tetragonal Ga2AlN3 (I-4m2, #119) (uniaxially strained by -0.8% along [110]) was studied in r²SCAN (remark: without LO-TO splitting), where its highest optical phonon frequency at Γ equals 759 cm^-1. rhombohedral ordered In0.75Ga0.25Se (R3m, #160) (under biaxial strain of +3% in the (0001) plane, other dimensions fixed) was studied in r²SCAN+D3(BJ) (remark: without LO-TO splitting), where its highest optical phonon frequency at Γ equals 248 cm^-1. Within HSE, tetragonal MoPt2Zn (P4/mmm, #123) (remark: without LO-TO splitting) is found to have a highest optical phonon frequency at Γ of 232 cm^-1. trigonal Cd2MgSTe2 (P3m1, #156) was studied in GGA-PBEsol (remark: without LO-TO splitting), where its highest optical phonon frequency at Γ equals 284 cm^-1. tetragonal Zr2MoPd (P4/mmm, #123) (with the lattice vectors of Ti2MoPd) was studied in r²SCAN (remark: without LO-TO splitting), where its highest optical phonon frequency at Γ equals 285 cm^-1. Within SevenNet-l3i5 (machine-learned potential), orthorhombic TbGeBi (Cmcm, #63) (remark: without LO-TO splitting) is found to have a highest optical phonon frequency at Γ of 142 cm^-1. Within GGA-PBEsol, rhombohedral RbNbCl6 (R-3, #148) (P = 8 GPa) (remark: without LO-TO splitting) is found to have a highest optical phonon frequency at Γ of 398 cm^-1. Within r²SCAN, tetragonal AgCuSc2Se4 (I-42m, #121) (remark: without LO-TO splitting) is found to have a highest optical phonon frequency at Γ of 274 cm^-1. Within GGA-PBEsol, In2AlAsSb2 (I-4m2) (remark: without LO-TO splitting) is found to have a highest optical phonon frequency at Γ of 316 cm^-1. Within r²SCAN, orthorhombic HfGe2 (Cmcm, #63) (remark: without LO-TO splitting) is found to have a highest optical phonon frequency at Γ of 238 cm^-1. orthorhombic Na2CuAs (Cmcm, #63) (uniaxially strained by +2% along [001]) was studied in SevenNet-l3i5 (machine-learned potential) (remark: without LO-TO splitting), where its highest optical phonon frequency at Γ equals 261 cm^-1. Within DFT-LDA, monoclinic Cd3Sn2Te5 (C2/m, #12) (remark: without LO-TO splitting) is found to have a highest optical phonon frequency at Γ of 126 cm^-1. monoclinic ordered Mg0.5Cd0.25Zn0.25Se (Cm, #8) (+0.8% equibiaxial strain in (001)) was studied in GGA-PBEsol (remark: without LO-TO splitting), where its highest optical phonon frequency at Γ equals 290 cm^-1. rhombohedral ordered Sc0.2Ga0.4Al0.4N (R3m, #160) (+1% equibiaxial strain in (0001)) was studied in HSE12 (remark: without LO-TO splitting), where its highest optical phonon frequency at Γ equals 820 cm^-1. rhombohedral HfLi3CuZn (R3m, #160) was studied in PET-OMat-S (machine-learned potential) (remark: without LO-TO splitting), where its highest optical phonon frequency at Γ equals 620 cm^-1. Within HSE, MoS3 (Imma) (+2% biaxial strain in the (001) plane) (remark: without LO-TO splitting) is found to have a highest optical phonon frequency at Γ of 463 cm^-1. tetragonal NbAg4 (I4/m, #87) (with the lattice vectors of NbPd4) was studied in HSE (remark: without LO-TO splitting), where its highest optical phonon frequency at Γ equals 236 cm^-1. FeB-type HfSi (under biaxial strain of +1.5% in the (100) plane, other dimensions fixed) was studied in GGA-PBEsol (remark: without LO-TO splitting), where its highest optical phonon frequency at Γ equals 387 cm^-1. Within r²SCAN, monoclinic ordered AgAlS0.5Te0.5Se (C2, #5) (+1% equibiaxial strain in (001)) (remark: without LO-TO splitting) is found to have a highest optical phonon frequency at Γ of 404 cm^-1. trigonal RbScGeCl6 (P312, #149) (-1.5% equibiaxial strain in (10-10)) was studied in MACE-MPA-0 (machine-learned potential) (remark: without LO-TO splitting), where its highest optical phonon frequency at Γ equals 283 cm^-1. PbAg2SiSTe3 (Cm) was studied in MACE-MPA-0 (machine-learned potential) (remark: without LO-TO splitting), where its highest optical phonon frequency at Γ equals 412 cm^-1. Within GGA-PBEsol, cubic La2InSi (Fm-3m, #225) (remark: without LO-TO splitting) is found to have a highest optical phonon frequency at Γ of 180 cm^-1. Within GGA-PBEsol, rhombohedral BaMgBiBr (R-3m, #166) (remark: without LO-TO splitting) is found to have a highest optical phonon frequency at Γ of 233 cm^-1. orthorhombic Ca2MgNi2 (Immm, #71) was studied in PET-OMat-S (machine-learned potential) (remark: without LO-TO splitting), where its highest optical phonon frequency at Γ equals 255 cm^-1.